Computed values

compound	system	functional	remark	result
Bi adatom on freestanding monolayer 1T-PtS2	-	hybrid DFT (HSE06)	such sites, shapes and spins missed their lab check	total spin magnetization for charge state +2 1 Bohr magnetons; nearest-neighbour Bi–S distance in charge state +2 2.63 Å; elevation of the bismuth atom above the sheet's outer plane of atoms with charge +2 2.04 Å; Bader charge of Bi for the defect in charge state +2 1.10 e; total spin magnetization for charge state +1 2 Bohr magnetons; nearest-neighbour Bi–S distance in charge state +1 2.58 Å
dissociation of adsorbed SiH3N(CH3)2 into adsorbed SiH2N(CH3)2 and H on O-covered, Si-terminated tetragonal MoSi2(112) (12.1 O nm⁻²)	A = 1.24 nm²	r2SCAN+rVV10//rev-vdW-DF2	the same calculation in rev-vdW-DF2 missed its lab check on clean surfaces' barriers; the layer has a lower arrangement that the search missed; the surface itself rearranges; may include a further rebuilding of the surface; any barrier to entering the layer is left out	transition-state energy referenced to the vapour-phase reactant -0.04 eV
amorphous phase of In-Ga-Zn-O with 2:1:1 cation stoichiometry	36 In atoms, defect-free, melt-quenched sample 2	LAK on r2SCAN geometries	such values missed their lab check, which had only other elements; a learned potential made the glass	all-site mean magnitude of C_Q (e²qQ/h) for ¹¹⁵In 193 MHz; average magnitude of C_Q(¹¹⁵In) for the 16 In atoms bonded to 5 O 203 MHz; average magnitude of C_Q(¹¹⁵In) for the 18 In atoms bonded to 6 O 182 MHz
amorphous phase of In-Ga-Zn-O with 2:1:3 cation stoichiometry	H atom (neighbours Ga at 1.68 Å (which has 3 O), Zn at 2.01 Å (3 O); nearest O at 2.77 and 2.88 Å) at an O vacancy holding one H (charge +1; as H on metal; the missing O was bonded to 1 In, 1 Ga and 2 Zn; nearest metals Ga at 1.8 Å, Zn at 2.0 Å, Zn at 2.4 Å, In at 2.6 Å and Zn at 3.5 Å)	HSE06 on r2SCAN geometries	such values missed their lab check, which had only other elements; a learned potential made the glass	²H QCC (C_Q) 0.053 MHz; EFG asymmetry parameter η 0.15